Computed values

[r²SCAN] InGaZnO₄ in the amorphous phase, O atom (bonded to 1 In, 1 Ga and 1 Zn; 3.86 Å from the defect) at interstitial H (charge -1; as H on metal; nearest metals In at 1.9 Å, In at 2.2 Å, Ga at 2.6 Å, Ga at 2.6 Å and Zn at 2.8 Å) (remark: such values missed their lab check; a learned potential made the glass; usually not the lowest form at this charge): ¹⁷O C_Q = 4.19 MHz, asymmetry η_Q of the quadrupole coupling tensor = 0.47
[PBEsol] otherwise H-covered Si(110), band of the bend of SiH bonded to two Cl and Si (the lower in wavenumber of 2 such; one mode per cell) at the reacting site after the step SiHCl3(g) → SiHCl2* + Cl* (at two bonded surface atoms (bare Si and bare Si)), 1.3 nm² cell (remark: the product may have lower forms): harmonic normal-mode frequency = 706 cm-1
[HISS + one-dimensional multiphonon theory with HSE06 coupling] β-Ga₂O₃, nitrogen interstitial defect, net spin 1 μB at charge +4 and 0 μB at charge +3 (remark: the same atoms are lower as another defect; other routes probably dominate; such values missed their lab check badly, and real capture can be far faster): electron-capture cross section of the +4 charge state at room temperature, direct multiphonon process = 5.9e-20 cm²
[RPBE//rev-vdW-DF2] OH on Mo(110) with 1.7 preadsorbed (CH₃)₃CN per nm², 1.75 nm² cell (remark: the same calculation in rev-vdW-DF2 missed its lab check on clean surfaces; the clean surface's cell may differ in width): ΔΔE_ads vs. clean surface (positive = weaker binding) = 0.02 eV
[optB88-vdW//rev-vdW-DF2] HCHO adsorbate on Mo₃Si(110), Si-terminated (remark: the same calculation in rev-vdW-DF2 missed its lab check): adsorption energy E_ads (negative = bound) = -1.31 eV, formation energy relative to CH₄(g), H₂O(g) and H₂(g) = 0.96 eV
[r²SCAN] Al self-diffusion along the Σ5 (001) twist grain boundary in fcc Al (remark: this method missed its lab check): vacancy formation energy of Al = 0.49 eV, self-interstitial formation energy in Al = 1.19 eV
[DD-r2SCAN] monoclinic HfO2 in P21/c, P on O's site, on the O site with 4 Hf neighbours at a mean 2.20 Å, net spin 1 μB at charge +4 and 0 μB at charge +3 (remark: it has rearranged away from the named sites; one charge is never the lowest (negative U); the host also self-traps holes; such barriers missed their lab check, and real ones can be far lower): E_b,p (classical, CC diagram, q = +3 before capture) = 0.40 eV, non-radiative hole-capture barrier by Marcus theory, starting from charge state +3 = 0.36 eV
[r²SCAN] amorphous indium gallium zinc oxide with an atomic ratio of In:Ga:Zn = 1:1:4, Zn atom (bonded to 4 O; 3.87 Å from the defect) (the lower in coupling of 2 such) at an O vacancy holding two H (charge 0; as two H on metals; the missing O was bonded to 1 Ga and 2 Zn; nearest metals Zn at 1.8 Å, Zn at 1.9 Å, Ga at 2.4 Å, Zn at 3.3 Å and Ga at 3.3 Å) (remark: such values missed their lab check; a learned potential made the glass; the sign means little, as η is near 1): ⁶⁷Zn quadrupole coupling constant (C_Q) = -21.7 MHz, asymmetry η_Q of the quadrupole coupling tensor = 0.96
[r²SCAN] polar orthorhombic (Pca21) ZrO2 with Sr on 3.12% of the cation sites and Mo on 3.12% of the cation sites, stress-free, one quasi-random Zr30SrMoO64 cell (remark: not checked against measurements): lattice parameter a = 5.308 Å, b lattice parameter = 5.086 Å, c lattice parameter = 5.115 Å
[r2SCAN+rVV10] polar Pca2₁ phase of Hf₀.₅Zr₀.₅O₂ with 12.5 cat.% Lu and compensating vacancies on 3.12% of O sites, stress-free, one quasi-random Hf14Zr14Lu4O62 cell, lowest unconstrained path found for polarization reversal in 32 formula units (remark: not checked against measurements): energy barrier for polarization reversal = 26.0 meV per formula unit
[r2SCAN-D4//ωB97X-D3(BJ)] gas-phase dissociation RuMe(CO) → Ru(CO) + CH3 (remark: not checked against measurements): BDE at 0 K = 2.26 eV
[r²SCAN] amorphous In-Zn oxide (In:Zn = 2:1), In atom (with a share of the trapped electrons; neighbours O at 2.09, 2.11 and 2.18 Å; nearest metal In at 3.06 Å; 2.81 Å from the defect) at interstitial H (charge -1; as a hydroxyl; nearest metals Zn at 2.5 Å, Zn at 2.6 Å, In at 2.6 Å, In at 2.6 Å and In at 2.8 Å) (remark: not checked against measurements; a learned potential made the glass; it may ionize in a larger cell; metals trap two of the electrons, and in HSE06 such forms are almost never as stable as charge +1; includes a lasting rearrangement of the glass; without the cell's charged background, about 0.2 eV higher per unit of positive charge; with the core hole its sign may differ): In 1s binding energy shift without final-state effects, relative to the In average in the defect-free film = 0.56 eV, ΔE_B(In 1s, initial state) with respect to the same site in the defect-free cell = 0.17 eV
[PBEsol] hydroxylated bixbyite In2O3(111), with 3.4 bridging OH per nm², band of the skeletal bend at Mo bonded to Cl and three O (mixed with the skeletal bend at In bonded to six O; 3 modes per cell) at the reacting site after the step O-H* + MoO2Cl2 → O-MoO2Cl* + HCl, 1.8 nm² cell (remark: such values missed their lab check in r2SCAN+rVV10; noisy force constants; the product may have lower forms): intensity-weighted mean harmonic frequency = 330 cm-1
[CCSD(T)//ωB97X-D3(BJ)] ZrClBr₂ + Br⁺ + 2e⁻ channel in the electron ionization of gas-phase ZrClBr₃ (remark: not checked against measurements): reaction threshold energy from thermochemistry at 0 K = 15.87 eV
[HSE06] β-Si₃N₄, pair made of boron replacing silicon and phosphorus replacing silicon, in its lowest form at each charge (remark: not checked against measurements): formation energy change ΔE_form of the defect in charge state 0 for a -1.5% hydrostatic change in cell volume = -254 meV, formation energy change ΔE_form of the defect in charge state 0 for a +1.5% hydrostatic change in cell volume = 244 meV, formation energy at -2% (001) biaxial strain relative to the unstrained crystal, q = 0 = -532 meV, formation energy at +2% (001) biaxial strain relative to the unstrained crystal, q = 0 = 486 meV, E_form(ε = -1%) − E_form(ε = 0), uniaxial σ ∥ [100], q = 0, lowest-energy orientation = -84 meV, E_form(ε = +1%) − E_form(ε = 0), uniaxial σ ∥ [100], q = 0, lowest-energy orientation = 68 meV
[HSE06 ΔSCF on r2SCAN geometries] amorphous indium gallium zinc oxide with an atomic ratio of In:Ga:Zn = 2:1:1, metal atom (of those within 4 Å) whose 1s level changes most at interstitial H (charge +1) (remark: not checked against measurements; a learned potential made the glass; without the cell's charged background, about 0.2 eV higher per unit of positive charge): Ga 2p XPS binding-energy shift from the element's average in the defect-free film (mean over 4 Ga-occupied sites) = 0.28 eV, lower end of the range of Ga 2p binding-energy shifts ΔE_b at 4 Ga sites (zero at the Ga mean of the film without defects) = 0.08 eV, Ga 2p binding energy minus its mean over Ga atoms in the defect-free film, highest of 4 sites where the atom in question is Ga = 0.56 eV
[dielectric-dependent range-separated hybrid r2SCAN] interstitial Se inside the layer in free-standing monolayer 2H-MoSe2 (remark: the same atoms are lower as another defect; such values missed their lab check): (2+/1+) defect level above the top of the valence band = 0.18 eV, (2+/1+) defect level below the bottom of the conduction band = 2.25 eV, ε(+2/+1) − E_vac = -5.80 eV, (1+/0) defect level above the top of the valence band = 0.93 eV, (1+/0) defect level below the bottom of the conduction band = 1.50 eV, ε(+1/0) − E_vac = -5.05 eV
[scalar-relativistic ωB97M-V] an isolated pair of neutral Sc and Ag atoms, lowest electronic state found, relative to the separate atoms (remark: not checked against measurements): pair potential V(r) at r = 2 Å = 1.310 eV, pair potential V(r) at r = 2.2 Å = -0.091 eV, pair potential V(r) at r = 2.4 Å = -0.785 eV
[HSE06-D3//r2SCAN+rVV10] Ti(NMe2)4 adsorbed on hydroxylated anatase TiO2(001), with 4.7 terminal OH per nm², coverage 0.78 per nm², reacted: TiC8H25N4 (with H from the surface, on O) (remark: not checked against measurements; the real surface's reconstruction is left out; other products may be lower): reactive chemisorption energy, gas-phase reference (negative = exothermic) = -2.13 eV
[RPBE//rev-vdW-DF2] SiH₂F/Rh(111) (remark: the same calculation in rev-vdW-DF2 missed its lab check; some starts fell apart, so it may be short-lived): formation energy relative to HF(g), SiH₄(g) and H₂(g) = -1.51 eV
[ωB97M-V//ωB97X-D3(BJ)] gas-phase dissociative ionization e⁻ + Ir(MeCp)(CO)2 → Ir(CO)2⁺ + MeCp + 2 e⁻ (remark: not checked against measurements; a ground state's spin is unsure): reaction threshold energy from thermochemistry at 0 K = 12.48 eV
[r2SCAN on HSE06 geometries] monoclinic ZrO₂, carbon interstitial defect, charge +1, spin 1/2, about C1 symmetry, nucleus: O with 3 Zr at 2.02 to 2.13 Å, 2.56 Å from the atom with the most spin (remark: this charge is never the stable one; in a test radical the isotropic part was over 25% off the all-electron value): isotropic ¹⁷O HFCC = -7.74 MHz, electron–nuclear dipolar coupling constant T for ¹⁷O (A∥ = A_iso + 2T) = -2.42 MHz
[transition-state theory on r2SCAN+rVV10] amorphous SiO_x network with stoichiometry x = 1.5 (represented by Si₄₄O₆₆), reaction Si-Si + HF → Si-F + H-Si of one molecule with one Si-Si bond, at one 2.34 Å bond picked as typical, with the attacked Si bonded to 2 O and 2 Si, and the leaving Si to 4 Si at angles of 96°, 97° and 104° to the bond (remark: not checked against measurements; the glass is a bond-switching model; other bonds change too; may be several orders of magnitude too high; no tunnelling or back reaction): base-10 logarithm of the unimolecular rate constant in s⁻¹ for reaction of the pre-reactive complex at 25 °C = -7.6, log10 of the number of reactions per bond per second at 25 °C when equilibrated with the gas at 1 bar = -13.8
[RPBE on rescaled rev-vdW-DF2 geometries] Ge in place of one Si atom 6.1 Å below the Si-terminated CoSi2(111) surface (remark: the same calculation in rev-vdW-DF2 missed its lab check on pure metals; the thin clean slab is slightly more stable with its upper planes slid): formation energy of substitutional Ge on the Si site (referenced to the elemental solids) = 0.73 eV
[HSE06-D3(BJ)//r2SCAN+rVV10] methylated amorphous SiO2 (a model of SiOCH), with 2.8 Si-CH3 and 1.4 OH per nm², reaction [C4H12NSi]* + Ru(cymene)(chd) → [C4H12NSi]Ru(cymene)* + chd (Ru(cymene)(chd) = (1,3-cyclohexadiene)(p-cymene)ruthenium) at a full inhibitor layer of bis(dimethylamino)dimethylsilane (bound by SiMe2(NMe2)2 + H* → SiC4H12N* + C2H7N; 0.7 per nm²), 1.45 nm² cell (remark: not checked against measurements; one patch of a glass that a learned potential made; the slab may have a lower form): energy of the separated products relative to the separated reactants = 2.13 eV
[detailed balance with unit sticking on optB88-vdW//rev-vdW-DF2] RuO₂/Ru(10-11) (remark: the same calculation in rev-vdW-DF2 missed its lab check on binding energies): log10(k_des/s⁻¹) at 200 °C = -46.4, log10(k_des/s⁻¹) at 300 °C = -35.1, log10(k_des/s⁻¹) at 400 °C = -27.3
[HSE06 on r2SCAN+rVV10 geometries] cubic zinc-blende AlN with 41.7% of the cations substituted by Gd, stress-free, one quasi-random Al28Gd20N48 cell (remark: not checked against measurements; 4f levels left out): VBM relative to wurtzite, aligned at the anions = 0.07 eV, E_CBM − E_CBM(wurtzite), aligned at the anions = -0.19 eV
[RPBE on rescaled r2SCAN geometries] Ir in Fm-3m, freestanding [110]-oriented nanowire, 0.97 nm in diameter,, 14 atoms per repeat (remark: functionals differ widely on its moments): Fermi-level DOS per atom = 1.59 states/(eV atom)
[LDA on r2SCAN+rVV10 geometries] isolated slab with 5 metal-atom layers built from bulk P21/c Hf₀.₅Zr₀.₅O₂ in the (111) orientation, Hf and Zr in alternate planes, with 3 NH3 taken up on each face per 49 Å² cell (remark: not checked against measurements): surface energy (mean of both faces, relative to the crystal and free NH3 at 0 K) = 0.2 J/m^2, relative energy (references: bulk monoclinic P21/c and free NH₃, 0 K) = 68.2 meV per cation, binding energy per adsorbed NH₃ relative to the pristine film (negative for favorable binding) = -1.381 eV
[scalar-relativistic r2SCAN] an isolated pair of neutral H and Cl atoms, lowest electronic state found, spin-unrestricted: number of excess majority-spin electrons at a distance of 0.6 Å = 0.00, number of excess majority-spin electrons at a distance of 0.7 Å = 0.00, number of excess majority-spin electrons at a distance of 0.8 Å = 0.00, number of excess majority-spin electrons at a distance of 0.9 Å = 0.00, number of excess majority-spin electrons at a distance of 1 Å = 0.00, number of excess majority-spin electrons at a distance of 1.1 Å = 0.00
[RPBE//rev-vdW-DF2] reaction Ti(CH3CH(CH3)O)4(NH)* → Ti(CH3CH(CH3)O)3(NH)* + CH3CH(CH3)O* on N/Ti-terminated TiN(100): activation barrier relative to the adsorbed reactant = 0.83 eV
[transition-state theory on optB88-vdW//r2SCAN+rVV10] a-Al₂O₃ with a surface OH coverage of 7.2 per nm², reaction [C2H3O2]* + WF6 → F* + [C2H3O2]WF5* at a full inhibitor layer of acetic acid (bound by AcOH + OH* → C2H3O2* + H2O; 5.4 per nm²), less one molecule per cell,, 1.11 nm² cell, gas at 10 Pa (remark: not checked against measurements; one patch of a glass that a learned potential made; the product can fall back, so it assumes a further step that takes 1 s; the reference layer relaxed to a lower form; the slab has a lower form; with estimated vibrations): log10 of the net turnover frequency in s⁻¹ at 250 °C, neglecting competing reactions = -12.9, log10 of the net turnover frequency in s⁻¹ at 400 °C, neglecting competing reactions = -13.0, log10 of the net turnover frequency in s⁻¹ at 550 °C, neglecting competing reactions = -13.0